Simulation summary

Br substituting for P in chalcopyrite ZnSnP2 in I-42d (1 in 16) was studied in r2SCAN, where its substitution energy E_sub equals 1.31 eV.

ordered Cd0.2Hg0.8Te in Imm2 was studied in SevenNet-l3i5+D3(BJ) (machine-learned potential), where its volume per atom equals 35.1 Å³/atom.